[optB88-vdW] PtTe (space group R3̄m, No. 166), Mg substitutional on Pt, 7.14% Mg substitution: density of states within about 0.4 eV of the Fermi level = 0.497 states/eV per atom